First-principles data

## boron arsenide (#194), -1.5% (0001) biaxial strain
GFN1-xTB (tight binding) results
lowest optical phonon frequency at Γ (imaginary shown as negative): -238.2 cm-1